Computed values

1. amorphous WO3 slab with a surface OH density of 4.1 per nm², modeling the native oxide on tungsten, reaction C6H11O* + H2O → C6H12O + OH* at a full inhibitor layer of 3-hexyne (bound by hexyne + H* → C6H11*; 2.7 per nm²), in-plane cell area 1.46 nm², pressure of the gas 10 Pa: transition-state theory on r2SCAN+rVV10 (remark: this method missed its lab check on layers' densities and losses; one patch of a glass that a learned potential made; the loss may only thin the layer) log10 of the net rate per site in s⁻¹ at 150 °C, ignoring competing reactions -13.1, log10 of the net rate per site in s⁻¹ at 250 °C, ignoring competing reactions -10.6, log10 of the net rate per site in s⁻¹ at 350 °C, ignoring competing reactions -8.8, log10 of the net rate per site in s⁻¹ at 450 °C, ignoring competing reactions -7.6